Calculated properties

Formula  Space group  System  measured  Method  Remark  Result
Pt5 Ta4 Zn1  No. 123  Pd_Pt (site 1 of 3), with 10% palladium  -  r²SCAN  -  density of states within about 0.4 eV of the Fermi level 0.479 states/eV per atom
Co1 Ge2 La2  No. 12  -  -  PET-OMat-S (machine-learned potential)  -  bulk modulus 68 GPa
(11-20) Bi1 P1 Ti2 surface  No. 194  5.4-Å-thick slab  -  r²SCAN  -  computed band gap 0.0 eV
Al2 Co3 Nb1  No. 123  -  -  DFT-LDA  -  density of states within about 0.2 eV of the Fermi level 0.529 states/eV per atom
HfPt2Au  P4/mmm  (110) surface, 4.9 Å film  -  r²SCAN  doubtful  density of states within about 0.2 eV of the Fermi level 0.349 states/eV per atom
GaN (gallium(III) nitride)  No. 136  -  GaN (wurtzite, P63mc): band gap = 3.42 eV (300 K)  r2SCAN50  -  computed widest gap near the Fermi level 6.100 eV; computed gap between filled and empty levels 6.100 eV
Co1 Ni1 Ti1 Zn1  No. 216  V_Zn^0, relative to the pure elements, supercell of 32 atoms  -  PET-OMat-S (machine-learned potential)  -  formation energy 2.3 eV
(010) As1 Ge1 P1 Zn1 surface  No. 9  3.9-Å-thick slab  -  r²SCAN  -  ionization potential 5.7 eV
corundum-type indium sesquioxide  No. 167  Pd_In, site fraction 1/12  -  GGA-PBEsol  -  net spin moment of the cell 0.920 μB; largest spin moment on one atom 0.493 μB
(001) B3 Nb2 surface  No. 63  4.7-Å-thick slab  -  HSE12s  -  computed band gap 0.0 eV
Cu2Ag2TiTe4  C2  -  -  r²SCAN  -  volume 26 Å³ per atom
(100) Au1 Ba1 surface  No. 62  8.3-Å-thick slab  -  optB88-vdW  -  work function 2.2 eV